Calculated properties

Crystal & Space group & Functional & Perceptual lightness L* & CIE a* & Colour coordinate b* & Chroma C* \\
\hline
MgRh3Sc2 & #123 & r2SCAN & 76 & 2 & 15 & 15 \\
Rh5Al6 & Immm & r2SCAN & 79 & 1 & 13 & 13 \\
Ga2Ge5Y4 & #10 & r2SCAN & 79 & 1 & 4 & 4 \\
In2LaRh2 & #129 & r2SCAN & 81 & -2 & 2 & 3 \\
Sc5Pd3 & P63/mcm & r2SCAN & 78 & 0.00 & 12 & 12 \\
RhSc3Zn2 & #65 & r2SCAN & 74 & 2 & 4 & 4 \\
Au6ScZr & #25 & r2SCAN & 76 & -2 & 11 & 11 \\
LaPd7 & #225 & r2SCAN & 73 & 0.00 & 3 & 3 \\
Ga4La2RhSn2 & #139 & r2SCAN & 79 & 2 & -1 & 2 \\
CaIrSi & #129 & r2SCAN & 76 & -4 & 14 & 15 \\
In2LaY & #225 & r2SCAN & 82 & 3 & -3 & 4 \\
Pd8Sb & #139 & r2SCAN & 85 & 0.00 & 5 & 5 \\
Ni2PSr & #166 & r2SCAN & 72 & 6 & 1 & 6 \\
La2YIn & P4/mmm & r2SCAN & 82 & 2 & 2 & 3 \\
Ba2IrN & #122 & r²SCAN+rVV10 & 67 & 2 & -3 & 4 \\
Sc4Ni2PtZn & R-3m & r2SCAN & 69 & 3 & 2 & 3 \\
Ag6Au5Sn & #71 & r2SCAN & 92 & -1 & 9 & 9 \\
AuGe2Hf & #129 & r2SCAN & 80 & 2 & -1 & 2 \\
Ca5In2 & #166 & r2SCAN & 77 & 0.00 & 5 & 5 \\
NiAgZn4 & C2/m & r2SCAN & 80 & 0.00 & -2 & 2 \\
Hf2N4ScY & #74 & r2SCAN & 87 & -2 & 97 & 97 \\
YCoNiGe2 & I-4m2 & r2SCAN & 69 & 7 & 0.00 & 7 \\
Hf2NiZn & #123 & r2SCAN & 75 & 1 & 0.00 & 1 \\
Ag5Sc6Zn & #71 & r2SCAN & 67 & 7 & -4 & 8 \\
MgS5Y4 & #87 & r2SCAN & 82 & -3 & 34 & 34 \\
La4S5Y & #87 & r2SCAN & 68 & 23 & 20 & 30 \\
AgBa5Ga2 & #140 & r2SCAN & 78 & 5 & 14 & 15 \\
GaS2Sc6Te3 & #12 & r2SCAN & 66 & 4 & 6 & 7 \\
Nb2SSe2 & #11 & r2SCAN & 68 & 2 & 1 & 2 \\
AuGa3Na & #107 & r2SCAN & 85 & 0.00 & 9 & 9 \\
AgF4Ni & #65 & r²SCAN+U & 38 & -3 & 2 & 4 \\
C2GaMgMn4 & #187 & r2SCAN & 76 & -4 & 2 & 5 \\